MgCu2ZnO4 (Pmmm); GGA-PBEsol (remark: doubtful: the cell and its end members may not have kept one structure); E_mix (ref. Mg3ZnO4 and Cu3ZnO4, both Pmmm): -32.15 meV/atom